First-principles data

HSE06 + spin-orbit coupling run on PtIn8O8 [#225], electrons in the conduction band finished: thermopower at 300 K for a doping level of 1e+18 cm⁻³ = -259 μV K⁻¹, thermopower at 300 K for a doping level of 1e+19 cm⁻³ = -98 μV K⁻¹, thermopower at 300 K for a doping level of 1e+20 cm⁻³ = -26 μV K⁻¹
HSE06 + spin-orbit coupling run on NaGaCl4 [#19], positive charge carriers (holes) (remark: The holes are so heavy that they may hop rather than move in bands, which the calculation assumes) finished: thermopower at 300 K for a doping level of 1e+18 cm⁻³ = 712 μV K⁻¹, thermopower at 300 K for a doping level of 1e+19 cm⁻³ = 513 μV K⁻¹, thermopower at 300 K for a doping level of 1e+20 cm⁻³ = 318 μV K⁻¹, thermopower at 300 K for a doping level of 1e+21 cm⁻³ = 138 μV K⁻¹
HSE06 + spin-orbit coupling run on La3AuO6 [#10], positive charge carriers (holes) finished: thermopower at 300 K for a doping level of 1e+18 cm⁻³ = 667 μV K⁻¹, thermopower at 300 K for a doping level of 1e+19 cm⁻³ = 470 μV K⁻¹, thermopower at 300 K for a doping level of 1e+20 cm⁻³ = 276 μV K⁻¹, thermopower at 300 K for a doping level of 1e+21 cm⁻³ = 104 μV K⁻¹
HSE06 + spin-orbit coupling run on Ba2OsH6 [#225], electrons in the conduction band finished: thermopower at 300 K for a doping level of 1e+18 cm⁻³ = -713 μV K⁻¹, thermopower at 300 K for a doping level of 1e+19 cm⁻³ = -515 μV K⁻¹, thermopower at 300 K for a doping level of 1e+20 cm⁻³ = -316 μV K⁻¹, thermopower at 300 K for a doping level of 1e+21 cm⁻³ = -118 μV K⁻¹
HSE06 + spin-orbit coupling run on GaSe2 [#2], electrons in the conduction band finished: thermopower at 300 K for a doping level of 1e+18 cm⁻³ = -377 μV K⁻¹, thermopower at 300 K for a doping level of 1e+19 cm⁻³ = -192 μV K⁻¹, thermopower at 300 K for a doping level of 1e+20 cm⁻³ = -74 μV K⁻¹, thermopower at 300 K for a doping level of 1e+21 cm⁻³ = -22 μV K⁻¹
r²SCAN + spin-orbit coupling run on Cu3AsSe2S2 [#5], electrons in the conduction band (remark: The undoped crystal's own electrons and holes change the coefficient by 10 μV/K or more up to 10²⁰ per cm³ at 300 K, up to 10²¹ at 600 K and up to 10²¹ at 900 K, and the second set's often at heavier doping and lower temperature too. Those values, of which some even have their sign reversed, hang on the overlap, and on giving electrons and holes the same relaxation time. r2SCAN can close a real gap. HSE06 gives these bands a gap of 0.21 eV) finished: thermopower at 300 K for a doping level of 1e+18 cm⁻³ = 29 μV K⁻¹, thermopower at 300 K for a doping level of 1e+19 cm⁻³ = 28 μV K⁻¹, thermopower at 300 K for a doping level of 1e+20 cm⁻³ = 23 μV K⁻¹, thermopower at 300 K for a doping level of 1e+21 cm⁻³ = -26 μV K⁻¹
HSE run on NdIrSi3 [#107], positive charge carriers (holes) finished: thermopower at 300 K for a doping level of 1e+18 cm⁻³ = 4 μV K⁻¹, thermopower at 300 K for a doping level of 1e+19 cm⁻³ = 4 μV K⁻¹, thermopower at 300 K for a doping level of 1e+20 cm⁻³ = 4 μV K⁻¹, thermopower at 300 K for a doping level of 1e+21 cm⁻³ = 3 μV K⁻¹
HSE06 + spin-orbit coupling run on ZrOF2 [Pca21], holes finished: thermopower at 300 K for a doping level of 1e+18 cm⁻³ = 654 μV K⁻¹, thermopower at 300 K for a doping level of 1e+19 cm⁻³ = 455 μV K⁻¹, thermopower at 300 K for a doping level of 1e+20 cm⁻³ = 258 μV K⁻¹, thermopower at 300 K for a doping level of 1e+21 cm⁻³ = 94 μV K⁻¹
HSE06 + spin-orbit coupling run on Sr2CuInO3S [P4/nmm], electrons finished: thermopower at 300 K for a doping level of 1e+18 cm⁻³ = -327 μV K⁻¹, thermopower at 300 K for a doping level of 1e+19 cm⁻³ = -147 μV K⁻¹, thermopower at 300 K for a doping level of 1e+20 cm⁻³ = -39 μV K⁻¹
HSE run on SmAgPb [P63mc], holes finished: thermopower at 300 K for a doping level of 1e+18 cm⁻³ = -14 μV K⁻¹, thermopower at 300 K for a doping level of 1e+19 cm⁻³ = -14 μV K⁻¹, thermopower at 300 K for a doping level of 1e+20 cm⁻³ = -13 μV K⁻¹, thermopower at 300 K for a doping level of 1e+21 cm⁻³ = 5 μV K⁻¹
HSE06 + spin-orbit coupling run on BaAg2TiSe3S [P1], electrons finished: thermopower at 300 K for a doping level of 1e+18 cm⁻³ = -595 μV K⁻¹, thermopower at 300 K for a doping level of 1e+19 cm⁻³ = -397 μV K⁻¹, thermopower at 300 K for a doping level of 1e+20 cm⁻³ = -207 μV K⁻¹, thermopower at 300 K for a doping level of 1e+21 cm⁻³ = -79 μV K⁻¹
HSE06 + spin-orbit coupling run on MgRuSn4 [#140], positive charge carriers (holes) finished: thermopower at 300 K for a doping level of 1e+18 cm⁻³ = 6 μV K⁻¹, thermopower at 300 K for a doping level of 1e+19 cm⁻³ = 7 μV K⁻¹, thermopower at 300 K for a doping level of 1e+20 cm⁻³ = 9 μV K⁻¹, thermopower at 300 K for a doping level of 1e+21 cm⁻³ = 3 μV K⁻¹
r²SCAN + spin-orbit coupling run on BaTiN2 [P4/nmm], holes (remark: The undoped crystal's own electrons and holes change the coefficient by 10 μV/K or more up to 10¹⁸ per cm³ at 900 K, and the second set's often at heavier doping and lower temperature too. Those values hang on the gap, and on giving electrons and holes the same relaxation time. r2SCAN usually makes a gap too narrow. HSE06 gives these bands a gap of 1.74 eV) finished: thermopower at 300 K for a doping level of 1e+18 cm⁻³ = 671 μV K⁻¹, thermopower at 300 K for a doping level of 1e+19 cm⁻³ = 473 μV K⁻¹, thermopower at 300 K for a doping level of 1e+20 cm⁻³ = 275 μV K⁻¹, thermopower at 300 K for a doping level of 1e+21 cm⁻³ = 87 μV K⁻¹
r²SCAN + spin-orbit coupling run on AgGaAl4S8 [#111], electrons in the conduction band finished: thermopower at 300 K for a doping level of 1e+18 cm⁻³ = -442 μV K⁻¹, thermopower at 300 K for a doping level of 1e+19 cm⁻³ = -252 μV K⁻¹, thermopower at 300 K for a doping level of 1e+20 cm⁻³ = -108 μV K⁻¹, thermopower at 300 K for a doping level of 1e+21 cm⁻³ = -67 μV K⁻¹
HSE06 + spin-orbit coupling run on BaGeS2 [#14], electrons in the conduction band finished: thermopower at 300 K for a doping level of 1e+18 cm⁻³ = -525 μV K⁻¹, thermopower at 300 K for a doping level of 1e+19 cm⁻³ = -329 μV K⁻¹, thermopower at 300 K for a doping level of 1e+20 cm⁻³ = -155 μV K⁻¹, thermopower at 300 K for a doping level of 1e+21 cm⁻³ = -69 μV K⁻¹
r²SCAN + spin-orbit coupling run on Sr4Al6MoO16 [I-4m2], electrons (remark: The electrons are so heavy that they may hop rather than move in bands, which the calculation assumes) finished: thermopower at 300 K for a doping level of 1e+18 cm⁻³ = -693 μV K⁻¹, thermopower at 300 K for a doping level of 1e+19 cm⁻³ = -495 μV K⁻¹, thermopower at 300 K for a doping level of 1e+20 cm⁻³ = -298 μV K⁻¹, thermopower at 300 K for a doping level of 1e+21 cm⁻³ = -101 μV K⁻¹
HSE run on hexagonal Pr2O3, electrons in the conduction band finished: thermopower at 300 K for a doping level of 1e+18 cm⁻³ = -518 μV K⁻¹, thermopower at 300 K for a doping level of 1e+19 cm⁻³ = -321 μV K⁻¹, thermopower at 300 K for a doping level of 1e+20 cm⁻³ = -142 μV K⁻¹, thermopower at 300 K for a doping level of 1e+21 cm⁻³ = -56 μV K⁻¹
HSE06 + spin-orbit coupling run on dolomite-type BaSn(BO3)2, electrons in the conduction band finished: thermopower at 300 K for a doping level of 1e+18 cm⁻³ = -449 μV K⁻¹, thermopower at 300 K for a doping level of 1e+19 cm⁻³ = -256 μV K⁻¹, thermopower at 300 K for a doping level of 1e+20 cm⁻³ = -97 μV K⁻¹, thermopower at 300 K for a doping level of 1e+21 cm⁻³ = -30 μV K⁻¹
HSE06 + spin-orbit coupling run on α-BeI2, positive charge carriers (holes) finished: thermopower at 300 K for a doping level of 1e+18 cm⁻³ = 477 μV K⁻¹, thermopower at 300 K for a doping level of 1e+19 cm⁻³ = 285 μV K⁻¹, thermopower at 300 K for a doping level of 1e+20 cm⁻³ = 133 μV K⁻¹, thermopower at 300 K for a doping level of 1e+21 cm⁻³ = 66 μV K⁻¹
HSE06 + spin-orbit coupling run on ZnTaO3F [#2], electrons in the conduction band finished: thermopower at 300 K for a doping level of 1e+18 cm⁻³ = -636 μV K⁻¹, thermopower at 300 K for a doping level of 1e+19 cm⁻³ = -439 μV K⁻¹, thermopower at 300 K for a doping level of 1e+20 cm⁻³ = -246 μV K⁻¹, thermopower at 300 K for a doping level of 1e+21 cm⁻³ = -80 μV K⁻¹
HSE06 + spin-orbit coupling run on Hf2SeS3 [P-3m1], electrons finished: thermopower at 300 K for a doping level of 1e+18 cm⁻³ = -431 μV K⁻¹, thermopower at 300 K for a doping level of 1e+19 cm⁻³ = -240 μV K⁻¹, thermopower at 300 K for a doping level of 1e+20 cm⁻³ = -99 μV K⁻¹, thermopower at 300 K for a doping level of 1e+21 cm⁻³ = -73 μV K⁻¹
HSE run on TbPdAs [#62], positive charge carriers (holes) finished: thermopower at 300 K for a doping level of 1e+18 cm⁻³ = 17 μV K⁻¹, thermopower at 300 K for a doping level of 1e+19 cm⁻³ = 75 μV K⁻¹, thermopower at 300 K for a doping level of 1e+20 cm⁻³ = 37 μV K⁻¹
r²SCAN + spin-orbit coupling run on cubic RbPbCl3, positive charge carriers (holes) finished: thermopower at 300 K for a doping level of 1e+18 cm⁻³ = 266 μV K⁻¹, thermopower at 300 K for a doping level of 1e+19 cm⁻³ = 103 μV K⁻¹, thermopower at 300 K for a doping level of 1e+20 cm⁻³ = 31 μV K⁻¹
r²SCAN + spin-orbit coupling run on Cu2Al2TeS3 [#5], positive charge carriers (holes) finished: thermopower at 300 K for a doping level of 1e+18 cm⁻³ = 519 μV K⁻¹, thermopower at 300 K for a doping level of 1e+19 cm⁻³ = 326 μV K⁻¹, thermopower at 300 K for a doping level of 1e+20 cm⁻³ = 173 μV K⁻¹, thermopower at 300 K for a doping level of 1e+21 cm⁻³ = 105 μV K⁻¹